Calculated properties

Q: What does r2SCAN meta-GGA give for HfTi2Nb (P4/mmm)?
A: The nearest neighbours (Ti–Nb) is 2.82 Å and the nearest neighbours (Hf–Ti) is 3.02 Å.

Task: estimate the r2SCAN meta-GGA result for YAgAl (Imm2).
Answer: nearest neighbours (Ag–Al) 2.65 Å, nearest neighbours (Y–Al) 3.11 Å and nearest neighbours (Y–Ag) 3.13 Å

Q: What does r2SCAN meta-GGA give for Ca<sub>2</sub>Au<sub>2</sub>In (P4/mbm, No. 127)?
A: The nearest neighbours (Au–Au) is 2.85 Å, the nearest neighbours (Ca–Au) is 2.96 Å and the nearest neighbours (Au–In) is 3.08 Å.

Task: estimate the r2SCAN meta-GGA result for Cs<sub>2</sub>SnW<sub>3</sub>O<sub>12</sub> (C2, No. 5).
Answer: nearest neighbours (W–O) 1.80 Å, nearest neighbours (Sn–O) 2.04 Å and nearest neighbours (Cs–O) 3.09 Å

Task: estimate the r2SCAN meta-GGA result for KPu2O7 (Cmmm).
Answer: nearest neighbours (Pu–O) 1.82 Å and nearest neighbours (K–O) 3.13 Å

Task: estimate the r2SCAN meta-GGA result for BaTi<sub>2</sub>F<sub>10</sub> (C2/c, No. 15).
Answer: nearest neighbours (Ti–F) 1.81 Å and nearest neighbours (Ba–F) 2.74 Å

Task: estimate the r2SCAN meta-GGA result for Hf<sub>4</sub>CuP (P4/mcc, No. 124).
Answer: nearest neighbours (Cu–Cu) 2.61 Å, nearest neighbours (P–P) 2.61 Å and nearest neighbours (Hf–P) 2.74 Å

Q: What does r2SCAN meta-GGA give for Fe<sub>4</sub>Ru<sub>8</sub>Ga<sub>3</sub>Ge (R-3m, No. 166)?
A: The nearest neighbours (Fe–Ru) is 2.54 Å, the nearest neighbours (Ru–Ge) is 2.56 Å and the nearest neighbours (Ru–Ga) is 2.58 Å.

Task: estimate the r2SCAN meta-GGA result for Lu<sub>4</sub>Rh<sub>7</sub>Ge<sub>6</sub> (Im-3m, No. 229).
Answer: nearest neighbours (Rh–Ge) 2.55 Å and nearest neighbours (Lu–Rh) 2.92 Å

Q: What does r2SCAN meta-GGA give for monoclinic Sr2CdWO6?
A: The nearest neighbours (W–O) is 1.92 Å, the nearest neighbours (Cd–O) is 2.27 Å and the nearest neighbours (Sr–O) is 2.49 Å.

Task: estimate the r2SCAN meta-GGA result for CaNiPtSi<sub>2</sub> (I-4m2, No. 119).
Answer: nearest neighbours (Ni–Si) 2.38 Å, nearest neighbours (Pt–Si) 2.38 Å and nearest neighbours (Ca–Si) 3.12 Å

Task: estimate the r2SCAN meta-GGA result for Ti5Ga4 (P63/mcm).
Answer: nearest neighbours (Ti–Ga) 2.58 Å and nearest neighbours (Ti–Ti) 2.71 Å

Q: What does r2SCAN meta-GGA give for CoNiRhPt (I-4m2)?
A: The nearest neighbours (Co–Pt) is 2.60 Å, the nearest neighbours (Co–Rh) is 2.60 Å and the nearest neighbours (Ni–Rh) is 2.60 Å.

Task: estimate the r2SCAN meta-GGA result for Sr<sub>3</sub>Pt<sub>7</sub>B<sub>2</sub> (R-3m, No. 166).
Answer: nearest neighbours (Pt–B) 2.17 Å, nearest neighbours (Pt–Pt) 2.77 Å and nearest neighbours (Sr–Pt) 3.17 Å

Task: estimate the r2SCAN meta-GGA result for BaTiCuAs<sub>2</sub> (I-4m2, No. 119).
Answer: nearest neighbours (Cu–As) 2.51 Å, nearest neighbours (Ti–As) 2.51 Å and nearest neighbours (Ba–As) 3.47 Å

Q: What does r2SCAN+rVV10 give for C<sub>18</sub>H<sub>32</sub>N<sub>8</sub>O<sub>2</sub> (P-1, No. 2)?
A: The nearest neighbours (H–N) is 1.05 Å, the nearest neighbours (C–H) is 1.09 Å, the nearest neighbours (C–O) is 1.22 Å, the nearest neighbours (N–N) is 1.33 Å and the nearest neighbours (C–N) is 1.34 Å.

Task: estimate the r2SCAN+rVV10 result for Sr6Ge2ON (Fm-3m).
Answer: nearest neighbours (Sr–N) 2.52 Å, nearest neighbours (Sr–O) 2.55 Å and nearest neighbours (Sr–Ge) 3.59 Å

Task: estimate the r2SCAN meta-GGA result for Ra<sub>3</sub>CaSn<sub>2</sub>O<sub>6</sub> (P-3m1, No. 164).
Answer: nearest neighbours (Sn–O) 2.03 Å, nearest neighbours (Ca–O) 2.33 Å and nearest neighbours (Ra–O) 2.91 Å

Task: estimate the r2SCAN meta-GGA result for Ca<sub>3</sub>ScZn<sub>4</sub> (P4/mmm, No. 123).
Answer: nearest neighbours (Zn–Zn) 2.87 Å, nearest neighbours (Sc–Zn) 2.89 Å and nearest neighbours (Ca–Zn) 3.11 Å

Q: What does r2SCAN+U+rVV10 give for C<sub>2</sub>H<sub>14</sub>F<sub>2</sub>Fe<sub>2</sub>N<sub>2</sub>O<sub>10</sub>S<sub>2</sub> (P-1, No. 2)?
A: The nearest neighbours (H–O) is 0.97 Å, the nearest neighbours (N–H) is 1.03 Å, the nearest neighbours (H–C) is 1.09 Å, the nearest neighbours (O–S) is 1.47 Å and the nearest neighbours (Fe–F) is 1.95 Å.

Task: estimate the r2SCAN+rVV10 result for Rb<sub>2</sub>Nd<sub>2</sub>ZrSe<sub>6</sub> (C2/m, No. 12).
Answer: nearest neighbours (Zr–Se) 2.72 Å, nearest neighbours (Nd–Se) 2.94 Å and nearest neighbours (Rb–Se) 3.40 Å

Q: What does r2SCAN meta-GGA give for ScRuGa (P-62m, No. 189)?
A: The nearest neighbours (Ru–Ga) is 2.52 Å and the nearest neighbours (Sc–Ga) is 2.72 Å.

Task: estimate the r2SCAN meta-GGA result for Mg2Ag3Ga (P2/m).
Answer: nearest neighbours (Ag–Ga) 2.74 Å and nearest neighbours (Mg–Ag) 2.81 Å

Q: What does r2SCAN+rVV10 give for TlAgHg<sub>2</sub>Cl<sub>8</sub> (P-1, No. 2)?
A: The nearest neighbours (Hg–Cl) is 2.38 Å, the nearest neighbours (Tl–Cl) is 2.54 Å and the nearest neighbours (Ag–Cl) is 2.64 Å.